DFT results

[DFT (r2SCAN)] ZrSn₃O₈ in I-42m, #121: formation energy = -2.2 eV/atom
[DFT (LDA)] Ga₂InB₂P₅ in Cm, #8: formation energy = -0.2 eV/atom
[hybrid DFT (HSE06)] In₂Ga₂AsP₂Sb in P2, #3: formation energy = -0.3 eV/atom
[PET-OMat-S (machine-learned potential)] AlIn3Te4 in Pm-3m: formation energy = -0.3 eV/atom
[DFT (r2SCAN)] Ba₂MgH₆ in P-3m1, #164: formation energy = -0.6 eV/atom
[DFT-PBEsol] Cd₂HgZn₃Se₆ in P3m1, #156: formation energy = -0.5 eV/atom
[HSE06+D3(BJ)] TiAs₂O₆Cl₂ in P-3, #147: formation energy = -1.6 eV/atom
[r²SCAN+rVV10] KSbTe₂ in C2/c, #15 (remark: doubtful: it includes the strain energy of another functional's geometry): formation energy = -0.6 eV/atom
[SevenNet-l3i5 (machine-learned potential)] BiScSeTe2 in R-3m (remark: doubtful: it includes the strain energy of another functional's geometry): formation energy = -0.8 eV/atom
[hybrid DFT (HSE06)] SrCaO₄ in C2, #5: formation energy = -2.0 eV/atom
[DFT (r2SCAN)] MgSbSeSI in C2/m: formation energy = -0.9 eV/atom
[optB88-vdW] Ti₂Te in P6₃/mmc, #194: formation energy = -0.2 eV/atom